Computed values

When LuSe$_4$Ta (space group P2/c) (uniaxial [010] strain of -1%) is calculated with PET-OMat-S (machine-learned potential), the lowest q = 0 optical phonon frequency ν$_{opt}$ (minus sign if imaginary) is 43.90 cm⁻¹.

We ran r2SCAN meta-GGA on Cu$_2$Ti$_5$W (space group I4/mmm) and found that its mean atomic volume is 15 A^3/atom.

We ran HSE06 hybrid DFT on In$_2$Rh (space group Fm$\bar{3}$m) and found that its DOS near E$_F$ (about ±0.2 eV) is 0.424 states/eV per atom, its mean Fermi speed is 10.55 10⁵ m/s, its Hill shear modulus is 31.93 GPa, its Young's modulus (Voigt–Reuss–Hill average) is 87.00 GPa, its elastic stiffness c11 is 148.7 GPa and its elastic stiffness c12 is 83.72 GPa.

When O$_3$V$_2$ (space group Immm) is calculated with r2SCAN meta-GGA, the enthalpy of formation is -2.5 eV/atom. As measured, O3V2 (hexagonal, R-3c) has a formation enthalpy of -1218.8 kJ/mol (298 K).

When NiSiZr$_4$ (space group I422) is calculated with HSE06 hybrid DFT, the DOS near E$_F$ (about ±0.2 eV) is 0.823 states/eV per atom.

When AuCuPd (space group I4mm) is calculated with DFT (PBEsol), the product of resistivity and electron mean free path, averaged over directions is 9.610 10⁻¹⁶ Ω m², the basal-plane resistivity scaling figure of merit (ρ$_{0λ}$) is 9.013 10⁻¹⁶ Ω m², the ρ$_{0λ}$ along c is 11.08 10⁻¹⁶ Ω m², the VRH Poisson's ratio is 0.390, the longitudinal sound velocity v$_l$ (polycrystalline) is 4.122 km s⁻¹ and the v$_t$ (polycrystal) is 1.753 km s⁻¹.

We ran optB88-vdW on CMoTi$_2$ (space group C2/m) and found that its calculated energy band gap is 0.0 eV.

When As$_2$AuK$_5$ (space group R$\bar{3}$m) is calculated with DFT (PBEsol), the electron band mass is 0.22 m₀.